Simulation summary

Formula & Space group & Case & Functional & Remark & Result \\
\hline
step in which adsorbed Al(C$_{2}$H$_{5}$)$_{2}$ and adsorbed TaF$_{5}$ react to give adsorbed Al(C$_{2}$H$_{5}$)$_{2}$F and adsorbed TaF$_{4}$ on Al-terminated Al$_{3}$Ta(110) & - & - & r2SCAN+rVV10//rev-vdW-DF2 & the same calculation in rev-vdW-DF2 missed its lab check; the top lies below the separated reactants or products & activation barrier from the separately adsorbed reactants -0.09 eV \\
gas-phase dissociative ionization e⁻ + PtMe(cod) → Pt(cod) + CH3⁺ + 2 e⁻ & - & cod: 1,5-cyclooctadiene & ωB97M-V//ωB97X-D3(BJ) & not checked against measurements & thermochemical threshold energy at 0 K 12.48 eV \\
Si$_{3}$N$_{4}$/Si(001) interface & - & N atom (bonded to 4 Si at 1.79 to 1.97 Å; 1.9 Å into the amorphous Si3N4 from the interface) in a stack & HSE06 ΔSCF & atoms' shifts narrowly missed their lab check; one small model of the interface & core-level N 1s binding-energy shift (relative to the mean line inside the amorphous Si3N4) 1.36 eV \\
hydrogen adatom on the (10$\bar{1}$5) surface of ruthenium & - & - & optB88-vdW//rev-vdW-DF2 & the same calculation in rev-vdW-DF2 missed its lab check & formation energy (against H2(g)) -0.61 eV \\
gaseous nitrosyl fluoride (FNO) & - & N atom (bonded to O and F), molecule in vacuo & r2SCAN+rVV10 & - & bond length N-O 1.13 Å; bond length N-F 1.54 Å \\
low-density a-InGaZnO$_{4}$ model with ρ = 5.24 g·cm⁻³ & - & O atom (bonded to 1 In, 1 Ga and 2 Zn; 3.17 Å from the defect) at an O vacancy holding one H (charge -1; as H on metal; the missing O was bonded to 2 In and 1 Zn; nearest metals In at 1.6 Å, In at 1.8 Å, Zn at 2.2 Å, Zn at 2.6 Å and In at 3.4 Å) & HSE06 on r2SCAN geometries & such values missed their lab check; a learned potential made the glass; metals trap two of the electrons, and in HSE06 such forms are almost never as stable as charge +1 & quadrupole coupling C_Q of ¹⁷O 3.26 MHz \\
[Ga(C$_{4}$H$_{3}$O$_{6}$)(H$_{2}$O)$_{3}$] in water & - & octahedral, singlet, ligand bound by 1 alcohol O and 2 carboxyl O, protonated at alcohol O; ligand, in any protonation state: L-tartrate & ωB97M-V/SMD//B3LYP-D4 with no outer waters & - & Wiberg bond order from Ga to the ligand's alcohol O 0.55; Wiberg bond order from Ga to the ligand's carboxyl O 0.43; lowest Wiberg bond order from Ga to water 0.35; highest Wiberg bond order from Ga to water 0.37 \\
the reaction CH2CO* → CHCO* + H* on Pt(111) & - & - & harmonic transition-state theory on rev-vdW-DF2 & this method missed its lab check on barriers & log10 of the forward rate constant in s⁻¹ (200 °C) 6.5; log10 of the forward rate constant in s⁻¹ (300 °C) 7.6; log10 of the forward rate constant in s⁻¹ (400 °C) 8.4; log10 of the backward rate constant in s⁻¹ (300 °C, per site at unit coverages) 6.0; log10 of the reaction probability per collision from the gas (300 °C) 0.0 \\
carbon & Fd$\bar{3}$m, No. 227 & interstitial H atom (H$_{\mathrm{i}}$), charge -1, D3d symmetry, local vibrational mode: the highest of 2 & DFT-r2SCAN & rough, as the stretch pulls hard on its neighbours & harmonic wavenumber 2423 cm-1; harmonic wavenumber (D in place of the defect's H) 1749 cm-1 \\
HfZrO4 & Pc & Mn on Hf's site, net spin 2 μB at charge +1 and 3 μB at charge 0 & DFT-HSE06 & the spin is unsure; may be a broken-symmetry spin state; the host also self-traps holes; such barriers missed their lab check, and real ones can be far lower & classical capture barrier from the configuration-coordinate curves (hole capture at charge 0) 0.01 eV; Marcus capture barrier (hole capture at charge 0) 0.02 eV \\
the gas-phase reaction Si2Cl6 + HF → SiFCl3 + SiHCl3 & - & - & ωB97M(2)//PBE0-D3(BJ) & not checked against measurements & reaction enthalpy at 298 K -143.9 kJ/mol \\
Ga adatom on free-standing h-BN monolayer containing a four-atom nanopore (one N and its three nearest neighbours) with O in place of its 6 rim atoms & - & - & RPBE on r2SCAN+rVV10 geometries & not checked against measurements & barrier to pass through the sheet from where it lands 0.88 eV \\
amorphous organosilicate dielectric (SiCOH) with a CH$_{2}$ bridge fraction of 0.25 (model composition Si$_{32}$C$_{16}$O$_{48}$H$_{32}$) & - & one Ne atom, guest in the most stable position of one cell, its centre 2.33 Å from the nearest atom of the empty glass, nearest guest–host pair Ne–H at 2.45 Å & r2SCAN on r2SCAN+rVV10 geometries & not checked against measurements; the glass is a bond-switching model & solution energy (from the free gas, negative if bound) -0.04 eV \\
a free-standing (112) film of 8 cation layers cut from tetragonal (P42/nmc) HfO2 & - & indexed on a 3.6 × 3.6 × 5.2 Å cell, at +3% biaxial strain, bare & one-shot HSE06 on r2SCAN+rVV10 orbitals and geometries & not checked against measurements; the film left that phase as it relaxed, and what it became depends on the search; the k-mesh can miss a band edge & ionisation energy (mean of both faces) 7.88 eV; electron affinity (mean of both faces) 1.63 eV; calculated band gap (counting any surface states) 6.25 eV \\
the transition state in the aqueous cleavage of the Zr-O bond of ZrF3-OZr(OH)3 (a cluster model of ZrO2) by water & - & 3 further explicit waters, in pure water, hydrolysis; at this point: Zr-O breaks & ωB97M-V/SMD//B3LYP-D4 & - & Zr-O Wiberg bond order (bond to the leaving group) 0.10; intrinsic atomic orbital charge on the central Zr 1.88 e; intrinsic atomic orbital charge on the leaving O -0.83 e \\
formation of [Pd(NH$_{3}$)$_{4}$]²⁺ from [Pd(NH$_{3}$)$_{3}$(H$_{2}$O)]²⁺ and NH$_{3}$ in aqueous solution with release of H$_{2}$O & - & - & r2SCAN-D4/SMD//B3LYP-D4 with no outer waters & the same calculation in ωB97M-V/SMD missed its lab check; the method's mean absolute error on like measurements is 8.8 log units & log10 of the binding constant at 25 °C 9.8 \\
gaseous Si(O)HBr & - & name: bromohydridooxosilicon & ωB97M-V//ωB97X-D3(BJ) & - & root-mean-square radius of the extra electron's orbital in the relaxed anion 1.9 Å \\
clean TiN(100) surface & - & ordered monolayer of the carboxylic acid C9H18O2 (R-COOH → RCOO* + ½ H2, R = octyl), 4.48 molecules/nm², 2 per cell & optB88-vdW on rev-vdW-DF2 geometries & not checked against measurements & reaction energy per molecule (from the uncoated surface and the gas, negative if favourable) -3.34 eV \\
ZnEt2 adsorbed on bare Ti(0001) & - & coverage 0.84 per nm², intact & r2SCAN+rVV10 & the slab's magnetism is unchecked; the slab's magnetism is probably much exaggerated; at best metastable, as a reacted form is lower in r2SCAN+rVV10; some Bader basins are ill defined & net Bader charge on the adsorbate -1.01 e \\
gaseous CCl2I2 & - & name: dichlorodiiodomethane & ωB97X-D3(BJ) & - & zero-point energy 0.223 eV; lowest harmonic wavenumber 114 cm-1; highest harmonic wavenumber 806 cm-1 \\
unpassivated Nb(110) surface & - & reaction MoCl5 → MoCl4* + Cl* (dissociative adsorption), 1.23 nm² surface cell & r2SCAN+rVV10 & not checked against measurements; other bonds change too & reaction energy (from the separated reactants to the product) -10.3 eV \\
amorphous Si$_{3}$N$_{4}$ with NH$_{2}$ and NH surface densities of 4.3 and 4.3 nm⁻², respectively & - & surface N atom (bonded to 2 H and Si, and to Sn of the adsorbate; donating 2 H bonds to N; 0.9 Å below the adsorbate-free surface's top heavy atom) beside intact adsorbed Sn(NMe2)4, areal coverage of 0.86 per square nanometer & r2SCAN ΔSCF on r2SCAN+rVV10 geometries & its lab check passed, but had no case like this; one small patch, and a learned potential made the glass; the surface is metastable, as it has a lower form; partly dissociated, with a bond stretched by over 18%; a bond of the surface opens & core-level N 1s binding energy (from the vacuum level of the adsorbate-free surface, calibrated to one measured line) 402.86 eV; core-level N 1s binding-energy shift (relative to the substrate's own line) 1.85 eV; initial-state part of the N 1s shift (relative to the substrate's own line) 1.73 eV; final-state (screening) part of the N 1s shift (relative to the substrate's own line) 0.12 eV \\
freestanding 1T-HfS$_{2}$ monolayer with one F adatom & - & - & rev-vdW-DF2 & a shallow level, mostly set by the cell's size; depends on the cell's size; one charge is never the lowest in HSE06 (negative U); such values missed their lab check & transition level above valence band (0/-1) 0.22 eV; transition level below conduction band (0/-1) 1.00 eV; transition level relative to the vacuum level (0/-1) -6.30 eV \\
rhodium silicide & Pnma, No. 62 & interstitial O atom (O$_{\mathrm{i}}$), at 1 bar O$_{2}$, assuming no compound formation & RPBE on rescaled r2SCAN geometries & not checked against measurements & log10 of the solubility in O atoms per host atom (100 °C) -14.0; log10 of the solubility in O atoms per host atom (400 °C) -10.0; log10 of the solubility in O atoms per host atom (800 °C) -8.0 \\
diniobium nitride & P$\bar{3}$1m, No. 162 & dissolved W, element-rich limits at μ$_{i}$ = μ$_{i}$(pure element) or where a vacancy formation energy reaches zero, other compounds neglected & PBEsol on r2SCAN geometries & not checked against measurements; a lower, disordered structure isn't counted; this route is in doubt & equilibrium activation energy of diffusion as an interstitial, from its most stable site (Nb-rich) 7.61 eV; equilibrium activation energy of diffusion as an interstitial, from its most stable site (N-rich) 9.22 eV \\
gaseous Ti(NCO)4 & - & name: tetrakis(isocyanato)titanium & binary-encounter-Bethe (BEB) theory on Hartree-Fock orbitals with an ωB97M-V threshold & not checked against measurements; Hartree-Fock's electronic state may differ from DFT's & peak total electron-impact ionization cross section 18.3 Å²; electron energy at the peak of the ionization cross section 96 eV \\
tungsten & Im$\bar{3}$m, No. 229 & Pt on W's site at the top of the slip by 1/2[1-11] on (110) & PBEsol on r2SCAN geometries & not checked against measurements; the reference site may not be converged & segregation energy (on the site nearest the fault plane, negative if bound) -1.229 eV \\
gas-phase dissociative electron attachment e⁻ + Ir(CNMe) → Ir⁻ + CNMe & - & CNMe: methyl isocyanide & PBE0-D3(BJ)//ωB97X-D3(BJ) & not checked against measurements & thermochemical threshold energy at 0 K 1.43 eV \\
hydroxylated (101) surface of α-cristobalite SiO$_{2}$, 4.9 OH nm⁻², all single silanols & - & reaction O-Zr(NMe2)3* + H → O-Zr(NMe2)2(NMeCH2)* + H2 (hydrogen abstraction by a radical; following O-H* + Zr(NMe2)4 → O-Zr(NMe2)3* + HNMe2; the grafted Zr is bonded to one O and one OH of the surface), 1.63 nm² surface cell & r2SCAN+rVV10 & not checked against measurements & adsorption energy before reaction (negative if bound) -0.10 eV; reaction energy (from the separated reactants to the separated products) -0.78 eV; reaction energy (from the separated reactants to the adsorbed products, before desorption) -0.87 eV; desorption energy of the gaseous product 0.10 eV \\
gas-phase dissociation S(OH)(OEt)⁺ → S(OEt) + OH⁺ & - & - & ωB97M-V//ωB97X-D3(BJ) & not checked against measurements & dissociation energy at 0 K 7.86 eV \\
H-covered Ge(111) & - & reaction Si3H8(g) + H* → SiH3* + Si2H6(g) (exchange with a surface group; the two bonds swap partners) at a surface Ge atom, 1.25 nm² surface cell & r2SCAN+rVV10 & - & zero-point correction to the activation barrier (from the adsorbed state) -0.04 eV; zero-point correction to the transition-state energy (relative to the separated reactants) -0.01 eV; zero-point correction to the adsorption energy before reaction 0.03 eV; zero-point correction to the reaction energy (from the separated reactants to the separated products) 0.00 eV \\
bare RuAl(110) & - & Si atom (bonded to 2 F, and to 2 Ru of the surface) of intact adsorbed SiF2, coverage 1.00 per nm² & RPBE ΔSCF on r2SCAN+rVV10 geometries & its lab check passed, but had no case like this & core-level Si 2p3/2 binding energy (from the Fermi level, calibrated to one measured line) 100.32 eV \\